Formula	Case	Method	Remark	Lowest segregation energy, referenced to a substitutional site in bulk NiSi (negative values favour segregation) [eV]
silver substituted for nickel at the (110) twin boundary in MnP-structured NiSi	one segregated atom for every 0.68 nm² of boundary	r2SCAN	not checked against measurements	-0.40